Computed values

Q: What does DFT-HSE06 give for a Sc substitutional on Mg in MgO (charge 0, spin 1/2, about D4h symmetry, nucleus: O with 6 Mg at 2.09 to 2.11 Å, 4.71 Å from the atom with the most spin, mean of 8 alike)?
A: The ¹⁷O isotropic hyperfine coupling constant is -1.06 MHz, the A<sub>dip</sub>(¹⁷O) (A∥ = A<sub>iso</sub> + 2A_dip) is -0.16 MHz, the ¹⁷O nuclear quadrupole coupling e²Qq/h is 0.19 MHz, the asymmetry parameter η is 0.04 and the local spin population from Voronoi analysis is 0.001 electrons.

Task: estimate the harmonic transition-state theory on optB88-vdW//rev-vdW-DF2 result for Si<sub>3</sub>H<sub>8</sub>* → SiH<sub>3</sub>SiHSiH<sub>3</sub>* + H* over Si-terminated tetragonal MoSi<sub>2</sub>(112) in the presence of 1.8 C<sub>6</sub>H<sub>6</sub> per nm² (simulation cell of 1.65 nm² in the surface plane) (remark: the same calculation in rev-vdW-DF2 missed its lab check on clean surfaces' barriers).
Answer: log10 k<sub>f</sub>(200 °C) in s⁻¹ 4.2, log10 k<sub>f</sub>(300 °C) in s⁻¹ 5.4, log10 k<sub>f</sub>(400 °C) in s⁻¹ 6.3 and log10(reaction probability per collision from the gas) at 300 °C, site blocking by the layer ignored -3.7

Task: estimate the r²SCAN+rVV10 result for a wurtzite-structured ZnO(0001) thin film with cobalt (0001) top and bottom electrodes shorted together (8 cation monolayers, hcp Co strained to match the film in-plane, atomically abrupt single-domain model) (remark: the same calculation in HSE06 missed its lab check; an electrode reconstructed; carriers spilled into the film in r2SCAN+rVV10, so barriers and fields reflect a pinned band edge, not the interface).
Answer: n-type Schottky barrier with polarisation pointing away from the interface -0.76 eV, electron barrier Φ<sub>e</sub> at the interface with positive bound polarization charge 0.24 eV, hole SBH at the interface on the tail side of the polarization vector 1.94 eV and E<sub>F</sub> − E<sub>V</sub> at the interface that the polarisation points towards 0.94 eV

Q: What does DFT-r2SCAN give for an O atom (bonded to 3 Ga; 3.12 Å from the defect) at an O vacancy (charge 0; the missing O was bonded to 3 Ga; nearest metals Ga at 1.5 Å, Ga at 1.6 Å, Ga at 2.3 Å, In at 3.5 Å and Ga at 3.7 Å) in amorphous In-Ga oxide (In:Ga = 1:5) (remark: such values missed their lab check; a learned potential made the glass)?
A: The oxygen-17 quadrupolar coupling C_Q is 6.06 MHz and the electric field gradient asymmetry parameter is 0.72.

Q: What does DD-PBE0 on HSE06 geometries give for H in an interstitial position complexed with a La substitutional on Hf in ferroelectric orthorhombic HfO<sub>2</sub> (charge -1, spin 1/2, about C1 symmetry, nucleus: O with 1 H at 1.61 Å, 2 Hf at 2.03 to 2.09 Å and 1 La at 2.26 Å, 1.61 Å from the atom with the most spin) (remark: this charge is never the stable one; the electron may be partly the host's own)?
A: The ¹⁷O isotropic hyperfine coupling constant is -93.6 MHz, the A<sub>dip</sub>(¹⁷O) (A∥ = A<sub>iso</sub> + 2A_dip) is -41.8 MHz, the ¹⁷O nuclear quadrupole coupling e²Qq/h is -3.86 MHz and the local spin population from Voronoi analysis is 0.251 electrons.

Q: What does r²SCAN with HSE06 band edges give for Pd in an interstitial position in zinc-blende ZnS (No. 216) (remark: a lower state may be missing; a further charge may be stable)?
A: The lowest stable net charge is 0.00 e.

Q: What does one-shot HSE06 on r²SCAN+rVV10 orbitals and geometries give for a free-standing (001) film of 6 cation layers cut from monoclinic (P21/c) Hf0.5Zr0.5O2 (Hf and Zr in alternate planes, with 4 H2O taken up on each face per 27 Å² cell) (remark: this method missed its lab check; some molecules are loosely bound and turn easily; sensitive to the arrangement of H; the k-mesh can miss a band edge)?
A: The IE from the bulk valence band edge (lower-E<sub>vac</sub> face) is 7.42 eV.

Q: What does r²SCAN with semicore states give for a Zn atom (bonded to 4 O at 1.89 to 2.09 Å) in amorphous 1:2:1 indium-gallium-zinc oxide (melt-quench model no. 7, without defects) (remark: such values missed their lab check; a learned potential made the glass)?
A: The ⁶⁷Zn C_Q is -26.1 MHz.

Task: estimate the ωB97M-V/SMD//B3LYP-D4 result for the silicon nitride wet-etch step in which water, aided by H<sub>3</sub>PO<sub>4</sub>, cleaves the Si–N bond of SiF<sub>2</sub>-NH in the ring cluster model SiF<sub>2</sub>NH(SiH<sub>2</sub>NH) in aqueous solution (plus 3 explicit H2O, etchant conc. 1 M, proceeding associatively) (remark: this method missed its lab check).
Answer: electronic energy ΔE of the prereaction complex referenced to the free reactants -34.0 kJ/mol, electronic energy change from the separated reactants to the first transition state (forming the Si-O bond) -33.4 kJ/mol, ΔE<sub>el</sub> (separated reactants → INT1 adduct) -40.9 kJ/mol, electronic energy of TS2 (3 H transfers) relative to the separated reactants -25.7 kJ/mol, electronic energy ΔE of intermediate 2 (adduct) referenced to the free reactants -126.6 kJ/mol and electronic energy of the third transition state (formation of the Si–O bond) with respect to the isolated reactants -95.7 kJ/mol

Task: estimate the HSE06 (relaxed in HSE06) result for F_i in a-In-Ga-Zn-O (In:Ga:Zn = 4:1:1) (remark: a learned potential made the glass; not checked against measurements; a lower hop is often missed; one hop doesn't show how mobile it is).
Answer: std. dev. over sites of the minimum single-hop F migration energy, charge state -1 0.45 eV

Q: What does ωB97X-D3(BJ) give for gaseous W(CO)4(PMe3)⁺ (doublet, cation of: tetracarbonyl(trimethylphosphine)tungsten)?
A: The maximum Hirshfeld spin on an individual carbonyl ligand is 0.18 and the Hirshfeld spin population on the PMe3 ligand is 0.04.

Q: What does DD-PBE0 on HSE06 geometries give for a Ti substitutional on Si complexed with a Mg substitutional on Si in β-Si<sub>3</sub>N<sub>4</sub> (charge -1, spin 1/2, about C1 symmetry, nucleus: Ti with 4 N at 1.77 to 1.91 Å, part of the defect, 4.59 Å from the atom with the most spin) (remark: not checked against measurements)?
A: The ⁴⁷Ti QCC is -29.2 MHz.

Task: estimate the PBE0-D3(BJ)//ωB97X-D3(BJ) result for the gas-phase dissociative ionization e⁻ + TaO(OH)(OtBu)2 → TaO(OH)(OtBu) + OtBu⁺ (rearranged) + 2 e⁻ (remark: not checked against measurements).
Answer: thermochemical threshold at 0 K 10.94 eV

Task: estimate the RPBE//rev-vdW-DF2 result for CHC* → C2* + H* on Si-terminated NbSi<sub>2</sub>(10-12) with 11.7 Si/nm² preadsorbed (simulation cell of 1.53 nm² in the surface plane) (remark: the surface itself rearranges; the layer has a lower arrangement that the search missed; the barrier may be too high, as the path starts above the reactants' lowest state; a lower path, on which other bonds change too, may exist).
Answer: forward activation barrier from the adsorbed reactant 1.88 eV

Task: estimate the RPBE on r²SCAN geometries result for an added Zn atom in a-Ru<sub>50</sub>Ta<sub>50</sub> (atom relaxed after insertion at the largest voids, unweighted mean over sites) (remark: not checked against measurements; a learned potential made the glass; some hops end in hardly any well).
Answer: saddle-point solution energy of the lowest-barrier hop vs. bulk Zn 1.50 eV

Task: estimate the HSE06 (relaxed in HSE06) result for H_i in a-Sn-Zn-O (Sn:Zn = 2:1) (averaged across sites) (remark: a learned potential made the glass; not checked against measurements; in r2SCAN it would probably ionise first at most sites; a larger cell would probably lower r2SCAN's barrier at some sites).
Answer: lowest barrier for a single H hop between metal atoms, charge state -1 0.83 eV

Q: What does r²SCAN+rVV10 give for a single Cr adatom on monolayer 1T-PtSe2?
A: The distance to the closest Se atom at the transition state for the easiest surface hop is 2.49 angstrom, the height above the topmost atom of the clean surface at the saddle point of the lowest-barrier hop is 1.70 angstrom, the Bader charge at the transition state of the lowest-barrier hop is 0.69 e and the magnitude of the adatom's Hirshfeld spin moment at the transition state of the lowest-barrier hop is 4.70 Bohr magnetons.

Q: What does B3LYP-D4/C-PCM give for transition state 3 for the OH⁻-mediated scission of the Si–Si bond in Si(SiH<sub>3</sub>)(OH)<sub>2</sub>–SiH<sub>3</sub> (model cluster for Si) in water (6 further explicit waters, etchant at 1 mol/L, associative path; at this point: H transfer)?
A: The internuclear distance of the scissile Si–Si bond to the leaving group is 4.112 angstrom and the magnitude of the imaginary vibrational frequency is 1017 cm⁻¹.

Q: What does HSE06//r²SCAN+rVV10 give for the removal of one surface atom as H2O(g) on rearranged m-ZrO<sub>2</sub>(001) slab with HBr adsorbed on the bare surface at an areal density of 2.8 nm⁻² (lateral cell area of 1.07 nm²) (remark: not checked against measurements; a rebuilt layer, which a real surface needn't reach; an upper bound)?
A: The minimum removal energy over the sites sampled, any ligands coming from the surface is 1.68 eV.

Task: estimate the optB86b-vdW result for an AP-stacked PtS<sub>2</sub>-on-GaS bilayer upon sliding from AbbA BaC to AbbA CbA stacking (stacking order: bottom → top, anions: uppercase, in-plane lattices: strained to match) (remark: not checked against measurements).
Answer: peak interlayer shear stress (out of AbbA CbA stacking) 464 MPa

Task: estimate the r²SCAN on r²SCAN+rVV10 geometries result for γ-InSe (R3m) with 2 % of the In atoms substituted by Ge, i.e. 3.4×10²⁰ Ge per cm³ (bulk van der Waals crystal, ordered neutral dopants on the site next to 3 Se and 1 In in the layer's upper half along z, lattice fixed at undoped-host r2SCAN+rVV10 values, 3m site, without spin-orbit coupling) (remark: not checked against measurements; another form is close in energy, and other methods may prefer it; its carriers are neither clearly free nor bound).
Answer: E<sub>V</sub>(doped) − E<sub>V</sub>(undoped) with the host cores aligned -0.010 eV, unfolded spectral weight of the valence band maximum 100 %, Ge-projected weight of the valence-band edge 0.3 % and VBM spin splitting (minority − majority) 0.007 eV

Q: What does ωB97M-V//ωB97X-D3(BJ) give for the gas-phase ion-pair formation e⁻ + Mo(C2Me2)(CO)5 → Mo(C2Me2)(CO)4⁻ + CO⁺ + e⁻ (C2Me2: 2-butyne) (remark: not checked against measurements)?
A: The thermochemical threshold at 0 K is 14.34 eV.

Task: estimate the DFT-PBEsol result for an adsorbed W monomer on compressively strained Ag(111) (3%, biaxial) (remark: the same calculation in r2SCAN+rVV10 missed its lab check on metal adatoms).
Answer: atomic adsorption energy with respect to the isolated atom (negative means binding) -2.601 eV

Q: What does optB88-vdW//rev-vdW-DF2 give for SiH3SiH2 adsorbed on Rh(211) precovered with 3.7 Si per nm² (1.07 nm² cell) (remark: the same calculation in rev-vdW-DF2 missed its lab check on clean surfaces; a bond is so stretched that an adsorbate may be little more than its pieces; a pose with a barely broken bond is lower; an adsorbed state may be short-lived)?
A: The E<sub>form</sub> using SiH<sub>4</sub> gas and H<sub>2</sub> gas as references is -2.28 eV.